BiSbSe2Te (C2/m), atomically thin sheet, 1 ML; PBEsol+D3; EA: 4.6 eV
bct carbon (I4/mmm), (101) surface plane, d_slab = 4.3 Å, hydrogen termination; HSE; EA: 0.8 eV
GeCr2SiTe6 (R3), atomically thin sheet, 1 ML; DFT-LDA; EA: 4.9 eV
MnS2 (P-1), sheet, 1 layer; GGA-PBE; EA: 5.0 eV
InSb3Te6 (Cm), sheet, 1 layer; GGA-PBE (remark: doubtful); EA: 4.5 eV
SnGe (F-43m), (110) surface plane, d_slab = 8.8 Å, hydrogen termination; GGA-PBE; EA: 4.0 eV
Mg2CdZnO4 (Cm), (010) surface plane, 5.1 Å thin film; WC; EA: 3.6 eV
WMoO6 (Pm), atomically thin sheet, 2 layers thick; optB86b-vdW (remark: doubtful); EA: 8.2 eV
2H-aluminum nitride, (10-10) surface plane, 10.8 Å thin film; GGA-PBEsol; EA: 3.0 eV [measured: AlN (wurtzite, P63mc): electron affinity 1.9 eV (298 K)]
B1 lead sulfide, (110) surface plane, 8.3 Å thin film; GGA-PBEsol; EA: 3.4 eV [measured: PbS (Fm-3m): electron affinity 4.6 eV (300 K)]
Ge3Si (P3m1), (11-20) surface plane, d_slab = 10.0 Å, hydrogen termination; revPBE; EA: 3.2 eV
zircon-type LuPO4 (I41/amd), (110) surface, 9.6 Å film; GGA-PBEsol; EA: 2.9 eV
Sb4AsPS4 (Cm), (010) surface, 5.9 Å film; GGA-PBEsol; EA: 4.7 eV
MgZnO2 (R-3m), (11-20) surface plane, 7.6 Å thin film; DFT-LDA; EA: 4.0 eV
Zn2CdHg3Te6 (Cm), (010) surface, 20.1 Å film; DFT-LDA; EA: 4.3 eV
Ta2O5 (Cmmm), (010) surface, 13.1 Å film; r²SCAN; EA: 4.5 eV [measured: Ta2O5 (phase not stated): electron affinity 3.3 eV]
InSe, sheet; PBE+D3; EA: 4.5 eV
NaBaP (P-62m), (10-10) surface, 13.6 Å film; GGA-PBEsol; EA: 1.8 eV
indium monosulfide (P6_3/mmc), atomically thin sheet, 3 layers thick; DFT-LDA; EA: 5.1 eV
InBP2 (R3m), (11-20) surface plane, 3.7 Å thin film; WC; EA: 4.2 eV
CaAl2Si2-type BaCd2As2, (10-11) surface plane, 6.9 Å thin film; DFT-LDA; EA: 3.6 eV
InGaAsSb (R3m), (11-20) surface, 4.4 Å film; GGA-PBE; EA: 3.8 eV
wurtzite BeO (P63mc), (11-20) surface, 10.8 Å film; PW91; EA: 1.4 eV [measured: BeO (P63mc): electron affinity 1.5 eV]
RbK5Cl6 (C2/m), (010) surface plane, 6.7 Å thin film; HSE06@PBE; EA: 1.3 eV
Al3In2GaSe6, atomically thin sheet; HSE03 (remark: doubtful); EA: 3.6 eV
CsCNS (Pnma), (100) surface plane, 11.9 Å thin film; r²SCAN; EA: 0.9 eV
rutile TiO2 (P42/mnm), (110) surface, 12.9 Å film; r²SCAN+rVV10; EA: 5.2 eV [measured: TiO2 (rutile, P42/mnm): electron affinity 4 eV (single crystal, vacuum-reduced n-type, derived using Au work function 4.9 eV, Au Schottky barrier height)]
SrF2, (111) film, about 10 Å thick, with Cl for the outermost F; revPBE; EA: 2.7 eV
KAlF4, (100) film, about 7 Å thick (on the ordered crystal's own axes), with H for the outermost F; HSEsol; EA: 1.2 eV
In5As3Sb2 (I-4m2), (100) surface plane, 4.4 Å thin film; PBE+D4; EA: 3.8 eV
diamond cubic silicon, (110) surface plane, d_slab = 9.6 Å, hydrogen termination; GGA-PBE; EA: 3.6 eV
anatase hafnium oxide (I4_1/amd), (100) surface plane, 6.0 Å thin film; GGA-PBE; EA: 2.5 eV [measured: HfO2 (phase not stated): electron affinity 2.5 eV]